Within rev-vdW-DF2, the surface species SiCl3N(C(CH3)(NCH3))(CH3) on mixed-terminated (Co/Si) CoSi2(110) (remark: a lower, chelated state may have been missed) is found to have a minimum bond length from adsorbed-species nitrogen to surface cobalt of 2.05 Å, a length of the longest C-N bond within the adsorbed species of 1.48 Å, a r(C–C) within the adsorbate of 1.50 Å, a d(N–Si) in the adsorbate of 1.73 Å and a length of the longest Si-Cl bond within the adsorbed species of 2.05 Å.
atomic N adsorbed on Al/Co-terminated CoAl(110) precovered with 6.6 AlCl per nm² (0.91 nm² cell) was studied in rev-vdW-DF2, where its minimum bond length from adsorbed-species nitrogen to surface cobalt equals 1.76 Å and its minimum bond length from adsorbed-species nitrogen to surface aluminum equals 2.00 Å.